Computed values

Al1 As2 Ga1 In2 Sb2 (space group Pm), -1.5% biaxial strain parallel to (001)
functional: GW (G₀W₀@r²SCAN)
calculated E_gap: 0.6 eV

Hf2Au2CuZnAl2 (space group P-4m2)
functional: r²SCAN+SOC
remark: doubtful: it includes the strain energy of another functional's geometry
ΔH_f: -0.4 eV/atom

HfTiN2S (space group I4mm)
functional: MS0
ΔH_f: -1.6 eV/atom

Na2 Nb1 O4 Tl1 (space group I-42m), -1% biaxial strain parallel to (001)
functional: DFT-LDA
volume: 15 Å³/atom